DFT results

When CaMg<sub>2</sub>P<sub>2</sub>O<sub>8</sub> (P-3, #147) is calculated with DFT-PBEsol, the lowest Γ-point phonon frequency excluding acoustic modes (imaginary reported as negative) is 80.15 cm^-1, the relative permittivity ε<sub>r</sub> (electronic contribution, averaged over directions) is 2.539, the direction-averaged n(0) is 1.594 and the refractive index difference n<sub>e</sub> − n<sub>o</sub> is 0.002.

We ran DFT-PBEsol on In4NPAs2 (P3m1) (+1.5% biaxial strain in the (10-10) plane) and found that its lowest Γ-point phonon frequency excluding acoustic modes (imaginary reported as negative) is 33.32 cm^-1.

When alpha-N (Pa-3) (at 1.5 GPa) is calculated with SevenNet-0+D3(BJ) (machine-learned potential) (remark: doubtful: the result may have an error that comes from the set-up or the analysis), the lowest Γ-point phonon frequency excluding acoustic modes (imaginary reported as negative) is -39.53 cm^-1.

We ran AM05+SOC on RuAl<sub>2</sub> (I4/mmm, #139) (uniaxial strain ε = +0.75% along [001]) and found that its lowest Γ-point phonon frequency excluding acoustic modes (imaginary reported as negative) is 252.6 cm^-1.

When Y3RuZn2 (P4/mmm) is calculated with DFT (r2SCAN), the lowest Γ-point phonon frequency excluding acoustic modes (imaginary reported as negative) is 72.78 cm^-1.

We ran DFT-PBEsol on PdAuZn (I4mm, #107) ((001) in-plane biaxial strain of +2.25%) and found that its lowest Γ-point phonon frequency excluding acoustic modes (imaginary reported as negative) is 104.2 cm^-1.

When full-Heusler NbFe2Al (Fm-3m) is calculated with DFT (r2SCAN), the lowest Γ-point phonon frequency excluding acoustic modes (imaginary reported as negative) is 247.4 cm^-1, the average lattice thermal conductivity at 300 K is 50.64 W/(m K) and the direction-averaged lattice contribution to the thermal conductivity at 300 K with every element isotopically pure is 54.72 W/(m K).

When NaIH<sub>6</sub> (R-3m, #166) is calculated with PET-MAD-S 1.6+D3(BJ) (machine-learned potential) (remark: doubtful: it relaxed to a cell whose proportions differ from the given one's by over 8%), the lowest Γ-point phonon frequency excluding acoustic modes (imaginary reported as negative) is -339.4 cm^-1.

We ran r2SCAN+D3(BJ) on SbTeS<sub>2</sub> (P1, #1) (at the lattice parameters of AsTeS<sub>2</sub>) and found that its lowest Γ-point phonon frequency excluding acoustic modes (imaginary reported as negative) is 43.89 cm^-1.

When stannite Cu<sub>2</sub>HgSnSe<sub>4</sub> (I-42m, #121) (uniaxial strain ε = +1% along [110]) is calculated with DFT (r2SCAN), the lowest Γ-point phonon frequency excluding acoustic modes (imaginary reported as negative) is 35.54 cm^-1.

When RhPdCuAl (F-43m, #216) (P = 12 GPa) is calculated with SOGGA, the lowest Γ-point phonon frequency excluding acoustic modes (imaginary reported as negative) is 204.8 cm^-1.

We ran PET-OMat-S (machine-learned potential) on Mg<sub>2</sub>HgO<sub>3</sub> (Cmcm, #63) and found that its lowest Γ-point phonon frequency excluding acoustic modes (imaginary reported as negative) is -65.41 cm^-1.

We ran DFT (r2SCAN) on ScGa<sub>2</sub>N<sub>3</sub> (Imm2, #44) (at the lattice parameters of ScIn<sub>2</sub>N<sub>3</sub>) and found that its lowest Γ-point phonon frequency excluding acoustic modes (imaginary reported as negative) is 137.5 cm^-1, its relative permittivity ε<sub>r</sub> (electronic contribution, averaged over directions) is 6.701 and its direction-averaged n(0) is 2.589.

When In<sub>4</sub>NAs<sub>3</sub> (P3m1, #156) (P = 4.5 GPa) is calculated with MACE-MPA-0 (machine-learned potential), the lowest Γ-point phonon frequency excluding acoustic modes (imaginary reported as negative) is 28.09 cm^-1.

We ran r2SCAN+D3(BJ)-ATM on InNbO<sub>4</sub> (Pnc2, #30) and found that its lowest Γ-point phonon frequency excluding acoustic modes (imaginary reported as negative) is 129.1 cm^-1, its relative permittivity ε<sub>r</sub> (electronic contribution, averaged over directions) is 4.825 and its direction-averaged n(0) is 2.197.

When Hg<sub>2</sub>SnSiAs<sub>4</sub> (I-4, #82) ((001) in-plane biaxial strain of +1%) is calculated with SG4, the lowest Γ-point phonon frequency excluding acoustic modes (imaginary reported as negative) is 19.53 cm^-1.

When In<sub>2</sub>AlNAs<sub>2</sub> (Cm, #8) is calculated with DFT-PBEsol, the lowest Γ-point phonon frequency excluding acoustic modes (imaginary reported as negative) is 61.05 cm^-1.

When 1T-HfS2 (P-3m1) (+1.5% biaxial strain in the (0001) plane) is calculated with rev-vdW-DF2, the lowest Γ-point phonon frequency excluding acoustic modes (imaginary reported as negative) is 144.1 cm^-1, the average lattice thermal conductivity at 300 K is 10.54 W/(m K), the lattice thermal conductivity κ<sub>⊥</sub> (normal to c) at 300 K is 14.52 W/(m K), the c-axis phonon thermal conductivity κ<sub>ph</sub> at T = 300 K is 2.588 W/(m K) and the direction-averaged lattice contribution to the thermal conductivity at 300 K with every element isotopically pure is 10.60 W/(m K).

We ran DFT (r2SCAN) on BaRh<sub>3</sub>B<sub>2</sub> (P6/mmm, #191) ((0001) in-plane biaxial strain of +1%) and found that its lowest Γ-point phonon frequency excluding acoustic modes (imaginary reported as negative) is 81.01 cm^-1.

When In2TlAl2Sb5 (Imm2) (at 3 GPa) is calculated with DFT-PBEsol, the lowest Γ-point phonon frequency excluding acoustic modes (imaginary reported as negative) is 12.05 cm^-1.

When In<sub>2</sub>GaAlP<sub>3</sub>As (Cm, #8) is calculated with DFT (r2SCAN), the lowest Γ-point phonon frequency excluding acoustic modes (imaginary reported as negative) is 67.66 cm^-1.

When ZrHf<sub>2</sub>SSe<sub>5</sub> (P3m1, #156) (at the lattice parameters of ZrPt<sub>2</sub>SSe<sub>5</sub>) is calculated with rVV10, the lowest Γ-point phonon frequency excluding acoustic modes (imaginary reported as negative) is 36.34 cm^-1.

When pyrite-type SnO<sub>2</sub> (Pa-3, #205) (uniaxial strain ε = +0.5% along [111]) is calculated with rigid-ion Morse (force field), the lowest Γ-point phonon frequency excluding acoustic modes (imaginary reported as negative) is 128.6 cm^-1.

When Al<sub>2</sub>B<sub>4</sub>N<sub>3</sub>P<sub>3</sub> (C222, #21) (uniaxial strain ε = +3% along [100]) is calculated with DFT (r2SCAN), the lowest Γ-point phonon frequency excluding acoustic modes (imaginary reported as negative) is 179.2 cm^-1, the average lattice thermal conductivity at 300 K is 25.64 W/(m K) and the direction-averaged lattice contribution to the thermal conductivity at 300 K with every element isotopically pure is 25.84 W/(m K).